DFT results

Within DD-RSH-CAM, Cu on Ti's site in rutile TiO2 [P42/mnm] (remark: less sure for a partly filled d or f shell; this method missed its lab check) is found to have a double acceptor level (2-/1-) above E_v of 1.01 eV and a double acceptor level (2-/1-) below E_c of 3.06 eV. Within r2SCAN, a fluorine-for-carbon substitution next to a carbon vacancy (F_C–V_C) in 4H-CSi [P63mc, No. 186] (global-minimum configuration found for each charge state) (remark: its two charges lie on unlike sites or axes; not checked against measurements) is found to have a donor level (0/1+) above E_v of 1.73 eV, a linear pressure coefficient of ε(+1/0) − E_VBM of 5 meV/GPa and a d(E_C − E_T)/dp, +1/0 level of -3 meV/GPa. S vacancy in freestanding monolayer 1T-PtS2 was studied in HSE06 (remark: such values missed their lab check), where its donor level (0/1+) above E_v equals 0.54 eV, its donor level (0/1+) below E_c equals 2.15 eV, its (+1/0) charge transition level relative to the vacuum level equals -6.48 eV, its acceptor level (1-/0) above E_v equals 2.10 eV, its acceptor level (1-/0) below E_c equals 0.59 eV and its (0/-1) charge transition level relative to the vacuum level equals -4.92 eV. Within HSE06, Ni on Al's site in wurtzite AlN [P63mc] (net spin 2 μB at charge -1 and 1 μB at charge -2) is found to have a double acceptor level (2-/1-) above E_v of 4.77 eV and a double acceptor level (2-/1-) below E_c of 0.83 eV. A manganese-for-silicon substitution (Mn_Si) in beta-N4Si3 (spin state with total moment 3 μB for defect charge 0 and 4 μB for defect charge -1) was studied in HISS (remark: this method missed its lab check), where its acceptor level (1-/0) above E_v equals 1.60 eV and its acceptor level (1-/0) below E_c equals 5.03 eV. An osmium-for-gallium substitution (Os_Ga) in monoclinic GaInO4Zn [P2/m, No. 10] (ordered cation arrangement, net magnetization 1 μB (q = +2), 0 μB (q = +1)) was studied in HSE06 (remark: the spin is unsure), where its double donor level (1+/2+) above E_v equals 1.98 eV and its double donor level (1+/2+) below E_c equals 1.04 eV. germanium atom replacing tin in a free-standing 1T-SnS2 monolayer was studied in HSE06 (remark: the defect holds the carrier little better than the perfect sheet does; one charge is never the lowest in HSE06 (negative U); such values missed their lab check), where its donor level (0/1+) above E_v equals -0.12 eV, its donor level (0/1+) below E_c equals 2.64 eV and its (+1/0) charge transition level relative to the vacuum level equals -7.56 eV. Within DD-RSH-CAM, Li on Ga's site in wurtzite GaN [P63mc] is found to have a double acceptor level (2-/1-) above E_v of 1.56 eV and a double acceptor level (2-/1-) below E_c of 2.07 eV. Within HSE06, the O-site N dopant in a-In2O3 (In–O bond distances of 2.09, 2.14 and 2.17 Å at this oxygen site before the defect is introduced) (remark: a learned potential made the glass; not checked against measurements, and a related check on crystals missed; one site in one model) is found to have a transition level (1-/1+) above E_v of 2.13 eV. a vacancy of Zr in free-standing monolayer ZrNCl (β) was studied in rev-vdW-DF2 (remark: such values missed their lab check), where its acceptor level (1-/0) above E_v equals 1.25 eV, its acceptor level (1-/0) below E_c equals 0.66 eV, its (0/-1) charge transition level relative to the vacuum level equals -5.63 eV, its double acceptor level (2-/1-) above E_v equals 1.78 eV, its double acceptor level (2-/1-) below E_c equals 0.13 eV and its (-1/-2) charge transition level relative to the vacuum level equals -5.10 eV. Zinc at an interstitial site (Zn_i) in monoclinic O2Zr was studied in G₀W₀@r2SCAN + r2SCAN relaxation energies (remark: a lower state may be missing; the host's gap may be too narrow; not converged with the cell's size; not checked against measurements), where its transition level (0/2+) above E_v equals 4.27 eV. Within DD-RSH-CAM, nitrogen at an interstitial site (N_i) in sphalerite SeZn (remark: a lower state may be missing; this method missed its lab check) is found to have a donor level (0/1+) above E_v of 0.97 eV, a donor level (0/1+) below E_c of 2.11 eV, an acceptor level (1-/0) above E_v of 2.35 eV and an acceptor level (1-/0) below E_c of 0.73 eV. As measured, Si (Fd-3m) has a defect level below the conduction band of 302 meV, or 0.302 eV (for S, substitutional double donor, first ionization level), a defect level below the conduction band of 302 meV (for S, double donor, neutral S0 state (two bound electrons)), a defect level below the conduction band of 0.61 eV (for S, donor) and a defect level below the conduction band of 0.3 eV (single crystal, for S, S0 level (neutral sulfur), donor, thermal emission activation energy, DLTS Arrhenius plot). Within r2SCAN with HSE06 band edges, S on Si's site in diamond cubic Si [Fd-3m] is found to have a double donor level (1+/2+) above E_v of 0.41 eV, a double donor level (1+/2+) below E_c of 0.73 eV, a donor level (0/1+) above E_v of 0.83 eV and a donor level (0/1+) below E_c of 0.31 eV. Within r2SCAN+rVV10 with HSE06 band edges, a titanium-for-germanium substitution (Ti_Ge) in alpha-GeSe [Pnma, No. 62] (remark: less sure for a partly filled d or f shell; this method missed its lab check) is found to have a donor level (0/1+) above E_v of 0.63 eV and a donor level (0/1+) below E_c of 0.73 eV. Si on Hf's site in HfO2 [Pca21] was studied in G₀W₀@r2SCAN + r2SCAN relaxation energies (remark: the host's gap may be too narrow; not converged with the cell's size; not checked against measurements), where its double acceptor level (2-/1-) above E_v equals 5.14 eV. Bi on the Al site in corundum (alumina) was studied in r2SCAN with HSE06 band edges (remark: spin-orbit coupling matters here, and is left out; the host's gap may be too narrow), where its double acceptor level (2-/1-) above E_v equals 7.50 eV and its double acceptor level (2-/1-) below E_c equals 0.61 eV.